Simulation summary

monoclinic indium(II) selenide, 2D slab, 1L nanosheet
functional: DFT (LDA)
energy of cleavage: 0.34 J/m²

1T-platinum(IV) selenide (P-3m1), 2D slab, layer count 3
functional: PBE+D3(BJ)
energy of cleavage: 0.74 J/m²

MoSSe (P-3m1), 2D slab, layer count 5
functional: PET-MAD-S 1.6+D3(BJ) (machine-learned potential)
energy of cleavage: 0.48 J/m²

W<sub>2</sub>MoS<sub>3</sub>Se<sub>3</sub> (Cm), 2D slab, 1L nanosheet
functional: rev-vdW-DF2
energy of cleavage: 0.37 J/m²

BiSbTe<sub>3</sub> (R3m), 2D slab, layer count 3
functional: PBE+D3(BJ)
energy of cleavage: 0.47 J/m²

HgPBr (Cm), 2D slab, layer count 3
functional: PBE+D3(BJ)
energy of cleavage: 0.45 J/m²

ordered WS<sub>1.5</sub>Se<sub>0.5</sub> (P2/m), 2D slab, 1L nanosheet
functional: PBE+D3(BJ)
energy of cleavage: 0.56 J/m²

Hf<sub>2</sub>VSe<sub>6</sub> (C2/m), 2D slab, 1L nanosheet
functional: PBE+D3(BJ)
energy of cleavage: 0.49 J/m²